Simulation summary

Formula, Case, Functional, Remark, W 4f7/2 core-level binding energy relative to EF (calibrated against one experimental peak) [eV], W 4f7/2 binding energy shift relative to the substrate peak [eV]
bare (110)-oriented tungsten surface, "surface W atom (bonded to 10 W, and to O of the adsorbate; level with the adsorbate-free surface's top heavy atom; one of 2 alike) beside reacted MoOCl4 (split into Cl2Mo (on W), O (on W) and 2 × Cl (on W)), 0.88 nm⁻² coverage", PBEsol ΔSCF on r2SCAN+rVV10 geometries, "its lab check passed, but had no case like this; other products may be lower", 31.41, 0.02